Computed values

Within MACE-MPA-0 (machine-learned potential), β-Sn₃N₄ in P6₃/m, No. 176 (remark: without LO-TO splitting) is found to have a highest zone-center phonon frequency of 704 cm⁻¹.